Calculated properties

| formula | symmetry | system | method | remark | result |
|---|---|---|---|---|---|
| chalcopyrite Ga2SbAs | - | Sb-on-Ga antisite | r2SCAN+rVV10 with HSE06 band edges | - | transition level above valence band (+2/+1) 0.36 eV; transition level below conduction band (+2/+1) 0.71 eV; transition level above valence band (+1/0) 0.68 eV; transition level below conduction band (+1/0) 0.39 eV |
| monoclinic wolframite ScNbO4(001) slab | - | outermost layer O, subsurface O and ScNb, from the bulk band edges | HSE06 | - | ionization potential 8.19 eV |
| MgO | Fm-3m | substitutional Zr impurity at the Mg site | r2SCAN with HSE06 band edges | - | transition level above valence band (+2/+1) 4.95 eV; transition level below conduction band (+2/+1) 1.59 eV; transition level above valence band (+1/0) 5.89 eV; transition level below conduction band (+1/0) 0.65 eV |
| CaCuSb | P6_3/mmc | Cu-on-Ca antisite | r2SCAN with HSE06 band edges | - | transition level above valence band (0/-1) 0.01 eV; transition level below conduction band (0/-1) 0.29 eV |
| Bi2Mo3O12 | P2_1/c | substitutional F impurity at the O site, 4e Wyckoff site, (x, y, z) = (0.38, 0.21, 0.43) | r2SCAN with HSE06 band edges | further charges may be stable | transition level above valence band (+1/0) 2.64 eV; transition level below conduction band (+1/0) 1.05 eV |
| MgV4O10 | P-1 | (01-1) surface, ending in VO over O | r2SCAN+U | - | filled surface states above valence top 0.23 eV; tensile surface stress averaged over directions -0.3 N/m |
| rhombohedral Al4C3 | - | substitutional Be impurity at the Al site, 6c site (0, 0, 0.29) | DD-RSH-CAM | - | transition level above valence band (0/-1) 0.09 eV; transition level below conduction band (0/-1) 2.22 eV |
| BaCaZnP2(100) slab | Cmc2_1 | outermost layer BaCaZnP2, subsurface BaCaZnP2, from the bulk band edges | r2SCAN+rVV10 | - | ionization potential 3.67 eV |
| La4AsS3(001) slab | I4/mmm | outermost layer La2AsS, subsurface La2S2 and, on the other side, outermost layer La2S2, subsurface La2AsS | r2SCAN+rVV10 | - | mean surface energy 0.81 J/m²; mean tensile surface stress averaged over directions 1.2 N/m |
| CeNiGe2(131) slab | Cmcm | outermost layer Ni, subsurface Ge | r²SCAN | - | surface energy 1.11 J/m2 |
| Cu2HgSiSe4 | Pmn21 | (010) surface, ending in 2 Se over 2 Cu | r²SCAN | - | tensile surface stress averaged over directions 0.2 N/m |
| Y2O2(O2) | C2/m | substitutional N impurity at the O site, 4i site at (0.41, 0, 0.56) | HSE06 | - | transition level above valence band (+1/0) 2.13 eV; transition level below conduction band (+1/0) 3.61 eV; transition level above valence band (0/-1) 2.71 eV; transition level below conduction band (0/-1) 3.03 eV |
| Mg3ZnO4 | P-43m | substitutional N impurity at the O site | HSE06 | - | transition level above valence band (+2/+1) 0.91 eV; transition level below conduction band (+2/+1) 3.54 eV; transition level above valence band (+1/0) 0.94 eV; transition level below conduction band (+1/0) 3.51 eV; transition level above valence band (0/-1) 2.82 eV; transition level below conduction band (0/-1) 1.63 eV |
| PtTeSe4 | C2/m | Te self-interstitial | r2SCAN+rVV10 with HSE06 band edges | further charges may be stable | transition level above valence band (+2/+1) 0.40 eV; transition level below conduction band (+2/+1) 0.02 eV; transition level above valence band (+1/0) 0.42 eV; transition level below conduction band (+1/0) 0.01 eV |
| Ca4Bi2O | I4/mmm | substitutional vanadium impurity at the Ca site, 4c site (0, 0.5, 0) | r2SCAN+rVV10 with HSE06 band edges | - | unpaired electrons (charge 0) 3 |
| Ni2Si(P2O7)2 | C2/c | - | r2SCAN+U | - | formation energy -2.35 eV/atom |
| Zn4Te3Se(100) slab | P-43m | outermost layer a half-occupied layer of Zn, subsurface TeSe and, on the other side, outermost layer a half-occupied layer of Zn, subsurface 2 Te | r2SCAN+rVV10 | - | mean surface energy 0.58 J/m²; mean tensile surface stress averaged over directions -0.1 N/m |
| MgAl2Si2(10-10) slab | P-3m1 | outermost layer Mg, subsurface AlSi and, on the other side, outermost layer AlSi, subsurface AlSi | r²SCAN | - | mean surface energy 1.08 J/m²; mean tensile surface stress averaged over directions 0.8 N/m |
| EuNi5As3(010) slab | Cmcm | outermost layer a half-occupied layer of Ni, subsurface 2 Ni and 3 As | r²SCAN | - | work function 4.34 eV |
| LiZn(CO3)(OH) | Pmn2_1 | O self-interstitial, in the growth regime where the defect forms most readily | r2SCAN with HSE06 band edges | - | formation energy with Fermi level in mid gap 2.58 eV |
| Ni2ZrSb(10-12) slab | P6_3/mmc | outermost layer Ni, subsurface NiZr | r²SCAN | - | outer atoms move out from slab middle (Ni) -0.39 Å |
| monoclinic double perovskite Sr2CoWO6(10-1) slab | - | outermost layer O, subsurface O and O, from the bulk band edges | r2SCAN+U | - | electron affinity 3.29 eV |
| ZnBeSi2N4 | I-4 | substitutional Al impurity at the Zn site | HSE06 | - | transition level above valence band (+1/0) 4.71 eV; transition level below conduction band (+1/0) 0.07 eV |
| FeIn3Ti2O10(100) slab | P2_1 | outermost layer O, subsurface O and 2 O | r2SCAN+U | - | surface energy 1.14 J/m2 |
| 3C-SiC | - | substitutional Ni impurity at the Si site | HSE06 | - | emission width at 300 K (electron capture at charge 0) 0.37 eV |
| Sr4Pd5P5(152) slab | Cmcm | outermost layer 2 P, subsurface 2 P and PdP | r²SCAN | - | surface energy 0.83 J/m2 |
| beta-Ga2O3 | C2/m | Sn-O pair (Sn_{Ga}–O_{i}) | PBE0 | - | binding energy (positive if they attract) (Sn_Ga(+1) + O_i(+1) → Sn_Ga–O_i(+2)) -0.45 eV; binding energy (positive if they attract) (Sn_Ga(+1) + O_i(-2) → Sn_Ga–O_i(-1)) 1.23 eV |
| InSiSe3 | P-31m | - | r2SCAN+rVV10 | - | calculated band gap 1.26 eV |
| BaSi4O9 | P321 | substitutional K impurity at the Ba site | r2SCAN with HSE06 band edges | further charges may be stable | zero phonon line (electron capture at charge 0) 5.02 eV; relaxation energy (electron capture at charge 0) 1.58 eV; mean phonon energy (electron capture at charge 0) 82 meV; lower bound on the Huang Rhys factor (electron capture at charge 0) 19.3; classical barrier to nonradiative capture (electron capture at charge 0) 1.88 eV; emission peak if radiative (electron capture at charge 0) 3.44 eV |
| CaV3O7 | Pnma | (110) surface, ending in O over V, from the bulk band edges | HSE06 | - | ionization potential 6.79 eV |
| Ti2CrRh(100) slab | P4/mmm | outermost layer a half-occupied layer of Ti, subsurface CrRh | r²SCAN | - | outer atoms move out from slab middle (Ti) -0.13 Å |
| Lu2O2(O2) | C2/m | (11-1) facet, outermost layer O, subsurface O and Lu | r²SCAN | - | filled surface states above valence top 0.45 eV; tensile surface stress averaged over directions 1.7 N/m |